Simulation summary

| compound | system | method | remark | aa component of the electronic dielectric tensor | ε∞ (E ∥ b) | high-frequency dielectric constant along c |
|---|---|---|---|---|---|---|
| lead- and tantalum-doped TiO2 anatase (1 Pb and 2 Ta in place of titanium in 16 formula units) | lowest in energy of the arrangements tried, cell shape and volume relaxed, space group P1, parent anatase cell axes with a ≤ b | GGA-PBEsol | the same calculation in PBEsol on the r2SCAN+rVV10 structure missed its lab check | 6.29 | 6.38 | 5.77 |
| BaTiO3–BaZrO3 perovskite superlattice with (111) orientation | 1 and 1 cation planes in turn, stress-free, space group Fm-3m, pseudocubic axes a ≤ b ≤ c | PBEsol on r2SCAN+rVV10 geometries | this method missed its lab check | 5.68 | 5.68 | 5.68 |
| V-doped anatase TiO2 (4 V on Ti sites and 1 Ti vacancy per 16 formula units) | lowest in energy of the arrangements tried, cell shape and volume relaxed, space group C2, parent anatase cell axes with a ≤ b | PBEsol on r2SCAN+rVV10 geometries | this method missed its lab check | 6.84 | 6.84 | 6.26 |
| perovskite BaTiO3 with 1 Mg and 1 W both substituting for Ti per 8 formula units | lowest-energy configuration found, zero stress, space group Cm, pseudocubic axes with a ≤ b ≤ c | PBEsol on r2SCAN+rVV10 geometries | this method missed its lab check | 5.69 | 5.69 | 5.59 |
| perovskite CaTiO3 with 1 W for Ti and 1 Ca vacancy in 8 formula units | lowest arrangement found, stress-free, space group P1, pseudocubic axes a ≤ b ≤ c | DFT-LDA | the same calculation in PBEsol on the r2SCAN+rVV10 structure missed its lab check | 6.33 | 6.20 | 6.37 |
| Na/Nb co-doped BaTiO3 perovskite (2 Na replacing Ba and 2 Nb replacing Ti per 8 f.u.) | Cm (No. 8), single SQS cell at zero stress, a ≤ b ≤ c in the pseudocubic setting | GGA-PBEsol | the same calculation in PBEsol on the r2SCAN+rVV10 structure missed its lab check | 6.01 | 6.01 | 5.58 |
| rock-salt SrO with 2 Mg for Sr in 16 formula units | one quasi-random cell, stress-free, space group Cm, pseudocubic axes a ≤ b ≤ c | GGA-PBEsol | the same calculation in PBEsol on the r2SCAN+rVV10 structure missed its lab check | 3.86 | 3.85 | 3.85 |
| RP Sr4Sn3O10 | stress-free P21/c crystal, undistorted RP cell directions, a no longer than b | PBEsol on r2SCAN+rVV10 geometries | this method missed its lab check; the Ruddlesden-Popper cell can't hold tilts that may lower it | 4.23 | 4.23 | 4.21 |
| rutile-type TiO2 with 1 P on the Ti sublattice and 1 N on the O sublattice per 16-formula-unit cell | space group Cm, lowest-energy configuration sampled, fully relaxed at zero pressure, a ≤ b in the parent rutile frame | PBEsol on r2SCAN+rVV10 geometries | this method missed its lab check; the rutile cell is partly reconstructed; the rutile cell can't hold a distortion that may lower it | 6.59 | 6.54 | 7.85 |
| perovskite SrHfO3 with 1 In and 1 Ta both substituting for Hf per 8 formula units | most stable configuration found, fully relaxed, P-1 symmetry, pseudocubic a ≤ b ≤ c | DFT-LDA | the same calculation in PBEsol on the r2SCAN+rVV10 structure missed its lab check | 4.47 | 4.51 | 4.49 |
| La/Al co-doped BaTiO3 perovskite (3 La replacing Ba and 3 Al replacing Ti per 8 f.u.) | Cm (No. 8), single SQS cell at zero stress, a ≤ b ≤ c in the pseudocubic setting | GGA-PBEsol | the same calculation in PBEsol on the r2SCAN+rVV10 structure missed its lab check | 5.71 | 5.79 | 5.79 |
| La/N co-doped SrZrO3 perovskite (1 La replacing Sr and 1 N replacing O per 8 f.u.) | lowest in energy of the configurations tested, no applied stress, space group Pm, referred to pseudocubic axes a ≤ b ≤ c | DFT-LDA | the same calculation in PBEsol on the r2SCAN+rVV10 structure missed its lab check | 4.86 | 4.85 | 4.97 |
| CaO in the rock-salt structure with Ba occupying 8 of the 16 Ca sites in the cell | single quasirandom supercell with P1 symmetry at zero stress, pseudocubic axes a, b, c from shortest to longest | PBEsol on r2SCAN+rVV10 geometries | this method missed its lab check | 4.22 | 4.24 | 4.21 |
| rutile-type TiO2 with 2 substitutional In on the Ti sublattice and 1 vacancy on the O sublattice per 16-formula-unit cell | space group P1, lowest-energy configuration sampled, fully relaxed at zero pressure, a ≤ b in the parent rutile frame | DFT-LDA | the same calculation in PBEsol on the r2SCAN+rVV10 structure missed its lab check; the rutile cell can't hold a distortion that may lower it | 6.44 | 6.43 | 7.49 |
| anatase TiO2 with 1 Bi for Ti and 1 Ta for Ti in 16 formula units | lowest arrangement found, stress-free, space group P1, the ideal anatase cell's axes a ≤ b | PBEsol on r2SCAN+rVV10 geometries | this method missed its lab check | 6.60 | 6.71 | 6.08 |
| perovskite CaTiO3 with 1 In and 1 Nb both substituting for Ti per 8 formula units | most favorable arrangement found, cell and ions relaxed, space group P1, referred to pseudo-cubic axes a ≤ b ≤ c | GGA-PBEsol | the same calculation in PBEsol on the r2SCAN+rVV10 structure missed its lab check | 5.72 | 5.67 | 5.62 |
| perovskite BaTiO3 with 4 La for Ba and 4 Ga for Ti in 8 formula units | one quasi-random cell, stress-free, space group Cc, pseudocubic axes a ≤ b ≤ c | GGA-PBEsol | the same calculation in PBEsol on the r2SCAN+rVV10 structure missed its lab check | 5.64 | 5.64 | 5.69 |
| perovskite (SrZrO3)_8 cell with 1 H inserted interstitially and Al occupying 1 of the Zr positions | most favorable arrangement found, cell and ions relaxed, space group P1, referred to pseudo-cubic axes a ≤ b ≤ c | GGA-PBEsol | the same calculation in PBEsol on the r2SCAN+rVV10 structure missed its lab check | 4.60 | 4.43 | 4.59 |
| SrTiO3–SrHfO3 perovskite superlattice with (110) orientation | alternating 1 and 3 cation layers, zero stress, space group P21, pseudocubic axes with a ≤ b | GGA-PBEsol | the same calculation in PBEsol on the r2SCAN+rVV10 structure missed its lab check | 4.75 | 4.75 | 4.60 |
| Er-doped anatase TiO2 with 1 Er on the Ti sublattice and 1 H at interstitial sites per 16 f.u. | zero-stress geometry in Pm, lowest-energy atomic arrangement found, directions of the perfect anatase cell, taking a ≤ b | PBEsol on r2SCAN+rVV10 geometries | this method missed its lab check | 6.39 | 6.53 | 5.96 |
| (111)-stacked superlattice of MgO and CaO, both in the sodium chloride structure | 3/1 cation-plane sequence, zero-stress R-3m structure, pseudocubic axis convention a ≤ b ≤ c | PBEsol on r2SCAN+rVV10 geometries | this method missed its lab check | 3.45 | 3.45 | 3.45 |
| TiO2 (anatase, 16 f.u.) with Ti partially replaced by 1 Ga and 1 V | lowest in energy of the arrangements tried, cell shape and volume relaxed, space group P1, parent anatase cell axes with a ≤ b | PBEsol on r2SCAN+rVV10 geometries | this method missed its lab check | 6.82 | 6.66 | 6.31 |
| SrTiO3–SrZrO3 perovskite superlattice with (110) orientation | alternating 1 and 3 cation layers, zero stress, space group P21, pseudocubic axes with a ≤ b | GGA-PBEsol | the same calculation in PBEsol on the r2SCAN+rVV10 structure missed its lab check | 4.93 | 4.92 | 4.75 |
| perovskite BaZrO3 with 1 Bi and 1 Na both substituting for Ba per 8 formula units | lowest in energy of the configurations tested, no applied stress, space group Pm, referred to pseudocubic axes a ≤ b ≤ c | DFT-LDA | the same calculation in PBEsol on the r2SCAN+rVV10 structure missed its lab check | 5.00 | 4.93 | 4.92 |
| perovskite KTaO3 with 2 Nb for Ta in 8 formula units | one quasi-random cell, stress-free, space group Cm, pseudocubic axes a ≤ b ≤ c | PBEsol on r2SCAN+rVV10 geometries | this method missed its lab check | 5.60 | 5.60 | 5.49 |